Simulation summary

r²SCAN gives IrK₃Cl₆ [R-3] (temperature: 300) a four-phonon (4ph) share of scattering among the phonons responsible for heat transport at 300 K from the Peierls–Boltzmann equation in r2SCAN of 18 % and a Λ50 at 300 K (phonon BTE, r2SCAN) of 12.7 nm.
r²SCAN predicts that Cd₂MgTeO₆ [R3] has an electronic contribution to the dielectric constant from r2SCAN of 3.95.
vdW-DF3-opt2 predicts that WLiN₂H₂ [P3m1] has a magnetic moment per atom of 0.00 μB/atom.
r2SCAN+rVV10 predicts that GaPtSr₂Ge₂ [Fmmm] has a largest principal value of the plasma frequency tensor of 4.20 eV and a largest minus smallest principal plasma frequency of 1.79 eV.
r²SCAN gives AgLaSb₂ [P4/nmm] a ρ of 7.57 g cm⁻³, a signed distance to the hull of all other phases (positive above) of -60 meV/atom, a cohesive energy per atom of 3.82 eV/atom and a density of states at the Fermi energy of 0.17 per eV per atom.
r²SCAN predicts that Au₂CsPS₄ [I222] has an electronic contribution to the dielectric constant from r2SCAN of 4.94.
PBEsol gives Rh₄AcNa [F-43m] an Allen–Dynes logarithmic average frequency of 7.4 meV, a clean-limit London penetration depth of 96 nm, a ξ0 (clean limit) of 3 nm, a relative spread of the superconducting gap Δk across the Fermi surface of 14 % and a λep⟨(ħω)²⟩ of 261 meV².
a learned potential, quasi-harmonic to first order, on a structure that the potential relaxed and DFT didn't predicts that Ni3Si7P10 [Pmm2] has a thermal expansion coefficient along the c axis at 300 K from a machine-learned potential of 4.8 ppm/°C.
r²SCAN predicts that HgSi₂O₄ [Imma] has a formation enthalpy of -2.54 eV/atom.
r2SCAN+D4 gives HfAsI [P3m1] an average electron effective mass of 1.07 m_0.
r2SCAN+rVV10 predicts that MgPH [C2] has a formation enthalpy of -0.45 eV/atom.
r2SCAN+rVV10 gives Cs2ThBr6 [Fm-3m] a highest Γ-point phonon frequency without LO–TO splitting of 193 cm⁻¹, a dominant Raman peak position (120–400 cm⁻¹ window) of 193 cm⁻¹, a Raman efficiency of the most intense line between 120 and 400 cm⁻¹ of 182.2 10⁻⁹ per cm and steradian, a differential Raman cross-section per unit volume summed over all non-LO lines between 120 and 400 cm⁻¹ of 182.3 10⁻⁹ per cm and steradian and a fraction of the full spectrum's integrated Raman intensity due to the strongest line from 120 to 400 cm⁻¹ of 29 %.
HSE06 predicts that MgIn2O4 [Imma] has a calculated minimum direct band gap of 3.01 eV, a ρ of 6.04 g cm⁻³ and a signed distance to the hull of all other phases (positive above) of 23 meV/atom.
r2SCAN+D4 gives H₃OGeCl₃ [R3] a ρ of 2.10 g cm⁻³ and a signed distance to the hull of all other phases (positive above) of 28 meV/atom.
r2SCAN, of the electrons alone, at long wavelengths gives CsICl [I4/mmm] a birefringence magnitude of 0.605 and a refractive index n of 1.803.
r2SCAN+rVV10 gives RbSbO₂ [C2/c] a ρ of 4.90 g cm⁻³, a signed distance to the hull of all other phases (positive above) of -41 meV/atom and a cohesive energy per atom of 3.98 eV/atom.